- Ca6K2Si4O15 (No. 13), point defect P(Si), Wyckoff site 4g, x = 0.27, y = 0.25, z = 0.93, growth conditions minimizing the defect's E_form: r2SCAN with HSE06 band edges E_form at the VBM (q = +1) -3.33 eV, E_form at the VBM (q = -1) 8.58 eV
- RuTaS4 (No. 31): r2SCAN+rVV10 exfoliation energy normalised by in-plane area 22.8 meV Å⁻², E_exf per atom 73 meV atom⁻¹, density of states D(EF) of the free-standing layer 0.26 per eV per atom, energy overlap between the valence and conduction bands of a single layer 0.24 eV, monolayer work function 6.09 eV
- YCoGa (Pnma), (100) surface, ending in Y over Co: DFT (r2SCAN) surface formation energy 1.62 J m⁻²
- (01-11) Cr5Ba5O14 surface (No. 164), top layer Ba, then Ba and O and, on the other side, top layer Ba, then O: DFT (r2SCAN) averaged surface energy E_surf 0.89 J m⁻², average isotropic surface stress (positive = tensile) 0.3 N/m
- NiWO4 (P2/c), (110) surface, ending in O over O: r2SCAN+U shift of the outer O atoms toward the vacuum, relative to the slab midplane 0.11 angstrom
- (0001) SnZnSm surface (No. 194), top layer a half layer of Sm, then Sn: DFT (r2SCAN) surface formation energy 1.27 J m⁻²
- Bi2GeTe4 (No. 166), point defect V(Te), 6c site (0, 0, 0.13), most favorable growth conditions for this defect: r2SCAN+rVV10 with HSE06 band edges (remark: further charges may be stable) defect formation energy E^f for a mid-gap Fermi level 1.50 eV
- (111) A15 IrV3 surface, top layer a half layer of Ir, then 3 V: DFT (r2SCAN) scalar surface stress ½ Tr f (positive if tensile) 2.9 N/m
- Ba2MgB2O6 (No. 166), point defect O(i): r2SCAN with HSE06 band edges (remark: further charges may be stable) 300 K emission peak width (FWHM) for capture of a CBM electron by the -1 charge state 0.85 eV
- Mo2YSbO9 (No. 15), point defect H(i), at the allowed chemical potentials that minimize its formation energy: r2SCAN with HSE06 band edges E_form at the VBM (q = +1) -1.33 eV, E_form at the VBM (q = 0) 1.48 eV, E_form at the VBM (q = -1) 4.68 eV
- SiC, Li migration by the interstitial mechanism, 3C, charge +1: hybrid DFT (HSE06) (remark: this method missed its lab check) energy barrier for migration in three dimensions 2.01 eV
- (101) layered perovskite distrontium iridium tetroxide surface, top layer O, then SrO and Ir: DFT (r2SCAN) scalar surface stress ½ Tr f (positive if tensile) 1.3 N/m